DFT results

Within PBEsol, InGaAlAs₃ in Pmm2 (uniaxial [001] strain of -0.75%) is found to have a d_max from As to its first coordination shell of 2.611 angstrom.